First-principles data

At the DFT (r2SCAN) level, BaInAlSi (space group P2$_{1}$/c, monoclinic) shows an E$_{f}$ of -0.42 eV/atom. According to DFT (r2SCAN), Mn$_{2}$IrPt (space group P4/mmm, tetragonal) (remark: the crystal is unstable) has a reaction energy ΔE$_{rxn}$ for loss of manganese as a solid of 0.68 eV per Mn atom. According to DFT (r2SCAN), PdGa$_{2}$O$_{3}$ (space group P$\bar{1}$, triclinic) has a V/N of 11.5 Å³/atom. According to DFT (r2SCAN), Y$_{2}$WN$_{4}$ (space group P2$_{1}$/c, monoclinic) has a V/N of 14.1 Å³/atom. According to r2SCAN+rVV10, Ti$_{4}$Te$_{5}$ (space group C2/c, monoclinic) has a V/N of 24.7 Å³/atom. At the r2SCAN+rVV10 level, MoSe$_{4}$ (space group Cccm, orthorhombic) shows a ρ of 5.85 g/cm3, a decomposition energy (negative if stable) of 186 meV per atom, a cohesive energy (E$_{coh}$) of 3.63 eV/atom and a total DOS at the Fermi energy of 0.45 per eV per atom. According to r2SCAN+rVV10, NiScSe (space group P$\bar{1}$, triclinic) has an E$_{f}$ of -1.22 eV/atom. At the DFT (r2SCAN) level, InRuO3 (space group P-1) shows a V/N of 11.8 Å³/atom. At the r2SCAN+rVV10 level, La$_{2}$AlSe$_{5}$ (space group C2/m, monoclinic) shows a ρ of 5.36 g/cm3, a decomposition energy (negative if stable) of 19 meV per atom and a cohesive energy (E$_{coh}$) of 5.02 eV/atom. At the r2SCAN+rVV10 level, the (201̄) face of monoclinic Al₃BiTe₃ (space group Cm) (remark: may be polar) shows a surface energy σ of 0.59 J/m^2. According to r2SCAN+U, CaBiFeO$_{4}$ (space group I4mm, tetragonal) has a magnetic moment of 0.00 μB/atom. According to hybrid DFT (HSE06), ZrSi$_{2}$O$_{6}$ (space group P$\bar{3}$1m, trigonal) has a calculated bandgap energy of 5.52 eV. According to r2SCAN+U, Sr2Ti2AsF5 (space group R-3m) has a max. atomic moment of 0.95 μB, a saturation magnetic polarisation J$_{s}$ of 0.00 T and a magnetic energy difference ΔE = E$_{other}$ − E$_{FM}$ (lowest-energy other order) of -210 meV per magnetic atom. At the DFT (r2SCAN) level, the (100) face of Fe$_{2}$NiPt (space group P4/mmm, tetragonal) shows a work function of 4.41 eV. According to DFT (r2SCAN), Sc2FeRh4AlB2 (space group P4/mbm) has a V/N of 12.6 Å³/atom. At the DFT (r2SCAN) level, Pb$_{2}$ScOsO$_{6}$ (space group Ima2, orthorhombic) shows a bulk modulus B$_{0}$ of 97 GPa.